First-principles data

| Formula | Space group | Case | Method | Remark | Result |
|---|---|---|---|---|---|
| trigonal AuCu5Sn3Bi3 | P3m1 | neutral gold-on-tin antisite defect (site 2 of 3), 36-atom cell, from the pure elements | mBEEF | doubtful: it includes the strain energy of another functional's geometry | E_f 0.5 eV |
| triclinic Ti2PdS6 | P-1 | - | PET-OMAD-S+D3(BJ) (machine-learned potential) | - | bulk elastic modulus 56 GPa |